Q: What does LAK give for a neutral Mg-on-Sn antisite in Mg3Sn in Pm-3m (32-atom cell, Sn-rich) (remark: doubtful: it includes the strain energy of another functional's geometry)?
A: The ΔEf is 0.44 eV.